* (010) monoclinic Si$_{2}$CGe surface [C2/m], 3.5 Å thick film: DFT (r2SCAN) calculated bandgap energy 0.00 eV
* trigonal In$_{2}$Ga$_{4}$PAs$_{5}$ [P3m1], Pb-on-In substitution (next to 1 As and 3 P), 1/8 substitution: DSH calculated energy separation between the highest filled and lowest empty states 0.000 eV